Computed values

C10H34N4Li2O22P4 [P-1, no. 2] | HSE06+D3 | calculated band gap 5.68 eV
ordered Ba0.5Ca0.5Mn2As2 [Pm, no. 6] | HSE06 (remark: not the ground state; doubtful: it includes the strain energy of another functional's geometry) | formation energy -0.43 eV per atom